Calculated properties

[transition-state theory on HSE06-D3(BJ)//r2SCAN+rVV10] methylated amorphous SiO2 (a model of SiOCH), with 2.8 Si-CH3 and 1.4 OH per nm², reaction O-H* + Ti(NMe2)4 → O-Ti(NMe2)3* + HNMe2 (Ti(NMe2)4 = tetrakis(dimethylamido)titanium), 1.45 nm² cell, gas at 10 Pa (remark: r2SCAN+rVV10 missed its lab check on sticking probabilities; an upper limit; no saddle was found; one patch of a glass that a learned potential made; the slab may have a lower form): lg(r_net / s⁻¹) per site, competing pathways excluded, T = 150 °C = 4.2, lg(r_net / s⁻¹) per site, competing pathways excluded, T = 250 °C = 4.2, lg(r_net / s⁻¹) per site, competing pathways excluded, T = 350 °C = 4.1, lg(r_net / s⁻¹) per site, competing pathways excluded, T = 450 °C = 4.1